Calculated properties

B4 MgSe (ε_[1-100] = +0.75%, uniaxial) was studied in DFT (r2SCAN), where its mean transverse strain equals -0.255 %.